Calculated properties

NaIn3P2Se2 in P-4m2 by r²SCAN => orientationally averaged effective hole mass (harmonic average) 0.411 m₀
Ga2SSe2 in I41md by optB86b-vdW => orientationally averaged effective hole mass (harmonic average) 0.411 m₀
Zn2SrCs2Se4 in C2/m by optB88-vdW => orientationally averaged effective hole mass (harmonic average) 0.884 m₀
SnAlTe3 in P-31m by r2SCAN+rVV10 => orientationally averaged effective hole mass (harmonic average) 0.529 m₀
HgCd4S2Se3 in R3m by r2SCAN+rVV10 => orientationally averaged effective hole mass (harmonic average) 0.195 m₀
Mg5S2Se2Te in R3m by TM => orientationally averaged effective hole mass (harmonic average) 0.505 m₀
Mg2Ge4Te3Se3 in Cm by r²SCAN => orientationally averaged effective hole mass (harmonic average) 0.330 m₀
GaOsNbCa in F-43m by r²SCAN (remark: doubtful) => orientationally averaged effective hole mass (harmonic average) 0.871 m₀
NaLiLaScTe4 in P2/m by r2SCAN+rVV10 => orientationally averaged effective hole mass (harmonic average) 0.407 m₀
HgK2Te in Fm-3m by LDA => orientationally averaged effective hole mass (harmonic average) 0.392 m₀
Ca6S5 in C2/m by optB88-vdW (remark: doubtful) => orientationally averaged effective hole mass (harmonic average) 2.015 m₀
LuLa3Se4F4 in Imm2 by GGA-PBEsol (remark: doubtful) => orientationally averaged effective hole mass (harmonic average) 0.456 m₀
PbMgSr2S4 in P2/m by mBEEF => orientationally averaged effective hole mass (harmonic average) 0.623 m₀
RaAg2SiS4 in I-42m by r2SCAN+D3(BJ) => orientationally averaged effective hole mass (harmonic average) 0.560 m₀
InAgMg2Te4 in I-42m by r²SCAN => orientationally averaged effective hole mass (harmonic average) 0.336 m₀
CuAu-ordered AlGaN2 in P-4m2, under an applied pressure of 16 GPa by GGA-PBEsol => orientationally averaged effective hole mass (harmonic average) 0.564 m₀